DFT results

TaS2 (C2/m) was studied in r2SCAN, where its plasmonic quality −ε1/ε2 at 1550 nm equals 0.12, its reflectance at 1550 nm equals 60 %, its contrast of the reflectance between polarisations at 1550 nm equals 47 points and its ratio of the second-greatest to the greatest of the three principal plasma energies equals 0.51.